{"compound": "4H-silicon carbide", "system": "complex of interstitial O and Si on the C site, C(k) site, total magnetization 1 μ_B (q = +1) and 0 μ_B (q = 0)", "method": "r2SCAN + one-dimensional multiphonon theory with HSE06 coupling", "remark": "one charge is never the lowest (negative U); the carrier changes its orbital on the way; other routes probably dominate; such values missed their lab check badly, and real capture can be far faster", "direct multiphonon capture cross-section at 300 K (electron capture at charge +1) [cm²]": 8.2e-18}
{"compound": "reaction Ir(MeCp)(cod)* → Ir(cod)* + (MeCp)* on Ir(111) precovered with 5.6 CO per nm²", "system": "1.61 nm² cell, cod: 1,5-cyclooctadiene", "method": "optB88-vdW//rev-vdW-DF2", "remark": "the same calculation in rev-vdW-DF2 missed its lab check on clean surfaces' barriers; DFT didn't follow the whole path; the clean surface's value is doubtful", "energy of the transition state less that on the clean surface, both relative to the gas [eV]": 0.38}
{"compound": "Si(100)-(2×1) passivated with one Br per dimer atom (two per dimer)", "system": "etch step (*Si)2(*SiBr)SiBr + H(g) → (*Si)(*SiBr)SiHBr + *Si• (H• breaking the Si-Si back bond), 1.18 nm² surface cell", "method": "rev-vdW-DF2//r2SCAN+rVV10", "remark": "not checked against measurements", "adsorption energy before reaction (negative if bound) [eV]": -0.08, "reaction energy (from the separated reactants to the product) [eV]": -0.89}
{"compound": "amorphous Ga-Zn-O with Ga:Zn = 1:1", "system": "O atom (bonded to 3 Ga; 2.68 Å from the defect) at interstitial H (charge +1; as a hydroxyl; nearest metals Ga at 2.4 Å, Zn at 2.4 Å, Ga at 2.7 Å, Ga at 2.7 Å and Zn at 2.9 Å)", "method": "r2SCAN meta-GGA", "remark": "not checked against measurements; a learned potential made the glass; includes a lasting rearrangement of the glass; without the cell's charged background, about 0.2 eV higher per unit of positive charge; with the core hole its sign may differ", "initial-state O 1s binding-energy shift (relative to its element's mean in the defect-free film) [eV]": 0.08, "initial-state O 1s binding-energy shift (relative to the same atom without the defect) [eV]": 0.03}
{"compound": "Mo-O hydrolysis step in acidic wet etching of MoO3 (modeled by the MoO2(OH)-OMoO2OH cluster) with aqueous H3O⁺", "system": "etchant at 1 mol/L, no additional explicit waters, hydrolysis path", "method": "ωB97M-V/C-PCM//B3LYP-D4", "remark": "this method missed its lab check; the change with temperature is unreliable; rough, as its top isn't a saddle; the metal has fewer neighbors than in many solids, so may react far more easily than its film; the metal may hold too few waters; with so few waters the barrier may be far off; ωB97M-V's barriers on metals are below measured ones; forms with a further bridge, which can be much lower, were left out", "log10 of the Eyring rate per bond in s⁻¹ (80 °C, 1 mol/L of etchant)": 0.0, "log10 of the Eyring rate per bond in s⁻¹ (160 °C, 1 mol/L of etchant)": 1.1}
{"compound": "boundary diffusion of Si in hcp Ru along the (11-23)[1-100] symmetric tilt boundary", "method": "r2SCAN meta-GGA", "remark": "this method missed its lab check", "segregation energy from its most stable site in bulk Ru (negative if bound) [eV]": -1.02}
{"compound": "substitutional Nb (Si site, 2.6 Å deep) in Si-terminated RhSi(011) (MnP prototype)", "system": "c > a > b cell setting", "method": "rev-vdW-DF2", "remark": "this method missed its lab check on pure metals; reference state: a whole plane shifted sideways, so it may depend on the slab's size", "segregation energy (from the like site 4.2 Å deep, negative if this site is favored) [eV]": -0.73}
{"compound": "the reaction Rh(PF3)2* → Rh(PF3)* + PF3* on Rh(100)", "method": "rev-vdW-DF2", "remark": "this method puts whole depositions too far uphill; a ligand is bound by another atom than usual", "reaction energy (each species adsorbed separately) [eV]": -0.11}
{"compound": "PtSi (platinum silicide)", "space_group": "No. 62", "system": "interstitial O", "method": "RPBE + defect scattering theory", "remark": "not checked against measurements; the crystal distorts easily, so it may depend on the cell; may depend on the cell's size; another form has nearly the same energy", "residual resistivity in the dilute limit (averaged over directions) [μΩ cm per at.%]": 40.6}
{"compound": "a Ga vacancy near the interface of SiO2 on the polar faces of GaN", "system": "1.2 Å into the GaN from interface 2, the N face, (000-1), of GaN against SiO2, at a site bonded to 4 N", "method": "HSE06 hybrid DFT", "remark": "one site in one model; one charge is only metastable; includes a wider rearrangement of the stack; not converged with the cell's size; this method missed its lab check", "transition level above valence band of GaN (+4/+3) [eV]": -0.49, "transition level below conduction band of GaN (+4/+3) [eV]": 3.70, "transition level above valence band of amorphous SiO2 (+4/+3) [eV]": 0.57, "transition level below conduction band of amorphous SiO2 (+4/+3) [eV]": 6.90}
{"compound": "NH2- and H-covered (10-10) face of GaN (one NH2 on each topmost gallium, one H on each topmost nitrogen)", "system": "etch step *Ga + *NH + HF(g) + H2O(g) → *Ga-F + *NH-H + H2O(g) (HF splitting its H-F bond over Ga and NH, with H2O as the proton's relay), 0.99 nm² surface cell", "method": "HSE06-D3(BJ)//r2SCAN+rVV10", "computed gap of the thin slab with its surface states (before the step) [eV]": 3.57, "highest occupied level of the slab (before the step, relative to vacuum) [eV]": -5.74, "lowest unoccupied level of the slab (before the step, relative to vacuum) [eV]": -2.17, "computed gap of the thin slab with its surface states (at the transition state) [eV]": 3.44, "computed gap of the thin slab with its surface states (after the step, with any gaseous product gone) [eV]": 3.53, "highest occupied level of the slab (after the step, with any gaseous product gone, relative to vacuum) [eV]": -6.06}
{"compound": "carbon on the oxygen site with added hydrogen near the interface of a-Al2O3 on a-InGa3Zn2O8", "system": "distance from interface 1 into the amorphous InGa3Zn2O8: 1.8 Å", "method": "HSE06 hybrid DFT", "remark": "one site in one model; a metastable level; the glass itself may hold the carrier; includes a wider rearrangement of the stack; this method missed its lab check", "transition level above valence band of amorphous InGa3Zn2O8 (0/-1) [eV]": 2.48}
{"compound": "α-quartz silica", "system": "complex of Ge incorporated on the Si sublattice and B incorporated on the Si sublattice, overall spin moment 1 μB when the defect charge is 0, 0 μB when it is -1", "method": "DD-r2SCAN", "remark": "the carrier changes its orbital on the way; one vibration describes it poorly; such barriers missed their lab check, and real ones can be far lower", "Marcus capture barrier (hole capture at charge -1) [eV]": 0.32}
{"compound": "B4C (boron carbide)", "space_group": "No. 8", "system": "Te incorporated on the C sublattice, at the 2a Wyckoff position with 6 B nearest neighbours, average distance 1.74 Å", "method": "r2SCAN with HSE06 band edges", "remark": "the host's gap may be too narrow", "transition level above valence band (0/-2) [eV]": 2.84, "transition level below conduction band (0/-2) [eV]": 0.95}
{"compound": "bare CaO(100)", "system": "ligand transfer O* + CCl4 → O-CCl3* + Cl*, which hands Cl to a top Ca atom (originally bonded to 5 O), 1.37 nm² cell", "method": "r2SCAN+rVV10", "remark": "not checked against measurements", "reaction energy (from the separated reactants to the product) [eV]": -2.93}
{"compound": "adlayer of NH2 on Al/Cu-terminated θ-CuAl2(101)", "system": "surface cell area 1.41 nm²", "method": "optB88-vdW//rev-vdW-DF2", "remark": "not checked against measurements; the surface itself rearranges", "mean formation energy per adsorbate (2.8 per nm², against NH3(g) and H2(g)) [eV]": -0.95, "mean formation energy per adsorbate (4.3 per nm², against NH3(g) and H2(g)) [eV]": -0.95, "mean formation energy per adsorbate (5.7 per nm², against NH3(g) and H2(g)) [eV]": -0.88, "mean formation energy per adsorbate (8.5 per nm², against NH3(g) and H2(g)) [eV]": -0.76, "mean formation energy per adsorbate (9.9 per nm², against NH3(g) and H2(g)) [eV]": -0.72}
{"compound": "MFM capacitor at V = 0 (film: Pca21 Hf0.5Zr0.5O2 (001), both electrodes: TiN (111) with Ti termination)", "system": "8 cation planes thick, ordered alloy, rock-salt TiN strained to fit the film, abrupt single-domain model, polarization counted from cubic fluorite, with Y in place of all the outermost cations and 1/2 O removed for each outermost cation at its top interface, at the bottom electrode", "method": "LDA on r2SCAN+rVV10 geometries", "remark": "the same calculation in r2SCAN+rVV10 missed its lab check; includes any change in the interface's bonding", "change in the electron barrier on polarization switching (pointing away from the electrode minus toward it) [eV]": 0.39}
{"compound": "hydroxylated m-HfO2(-111) with 2.3 terminal and 2.3 bridging OH per nm²", "system": "reaction O-H* + O-SiH(NMe2)2* → (O)2SiH(NMe2)* + HNMe2 (later ligand exchange; following O-H* + SiH(NMe2)3 → O-SiH(NMe2)2* + HNMe2; the grafted Si is bonded to one O of the surface), 1.31 nm² supercell", "method": "HSE06-D3(BJ)//r2SCAN+rVV10", "remark": "not checked against measurements; other bonds change too", "reaction energy (to the separated products) [eV]": 0.64}
{"compound": "Ti2CN", "space_group": "No. 141", "system": "vacancy-assisted Be migration, ordered alloy, substitutional on the Ti site, paired with a Ti vacancy", "method": "r2SCAN meta-GGA", "remark": "this method missed its lab check", "activation energy of diffusion at a fixed vacancy concentration [eV]": 3.40}
{"compound": "Mn substituting for Ni at the Σ5 (210)[001] symmetric tilt grain boundary in CsCl-type NiAl", "system": "1.36 solute atoms per nm²", "method": "DFT-LDA", "magnetic moment of the Mn solute [μB]": 2.80}
{"compound": "rock-salt magnesium oxide", "system": "Ga incorporated on the Mg sublattice, overall spin moment 1 μB when the defect charge is 0, 0 μB when it is -1", "method": "HISS", "remark": "one charge is never the lowest (negative U); this method missed its lab check", "transition level above valence band (0/-1) [eV]": 6.19, "transition level below conduction band (0/-1) [eV]": 1.62}
{"compound": "a shorted capacitor of polar (Pca21) ZrO2 (001) between Mo(110) electrodes", "system": "8 cation planes thick, bcc Mo strained to fit the film, abrupt single-domain model, polarization counted from cubic fluorite, with 1/2 H added for each outermost cation at its top interface, polarized toward the top interface, planes counted from the interface that the polarization points away from", "method": "r2SCAN+rVV10", "remark": "not checked against measurements", "out-of-plane polar cation-anion offset in cation plane 2 [Å]": 0.27, "out-of-plane polar cation-anion offset in cation plane 3 [Å]": 0.28, "out-of-plane polar cation-anion offset in cation plane 4 [Å]": 0.28, "out-of-plane polar cation-anion offset in cation plane 5 [Å]": 0.29, "out-of-plane polar cation-anion offset in cation plane 6 [Å]": 0.29, "out-of-plane polar cation-anion offset in cation plane 7 [Å]": 0.29}
{"compound": "CH3OH* dissociation to CH3O* + H* on O/Mo(110) with 8.0 O atoms/nm²", "system": "surface cell area 1.12 nm²", "method": "harmonic transition-state theory on r2SCAN+rVV10//rev-vdW-DF2", "remark": "the same calculation in rev-vdW-DF2 missed its lab check on clean surfaces' barriers", "log10 of the forward rate constant in s⁻¹ (200 °C)": 8.0, "log10 of the forward rate constant in s⁻¹ (300 °C)": 9.0, "log10 of the forward rate constant in s⁻¹ (400 °C)": 9.6, "log10 of the backward rate constant in s⁻¹ (300 °C, per site at unit coverages)": -3.2}
{"compound": "HfH(NH2)(a) → HfH(a) + NH2(a), HfN(100), Hf/N termination", "method": "harmonic transition-state theory on rev-vdW-DF2", "remark": "this method missed its lab check on barriers", "log10 of the forward rate constant in s⁻¹ (200 °C)": -1.7, "log10 of the forward rate constant in s⁻¹ (300 °C)": 0.8, "log10 of the forward rate constant in s⁻¹ (400 °C)": 2.5, "log10 of the backward rate constant in s⁻¹ (300 °C, per site at unit coverages)": 12.8}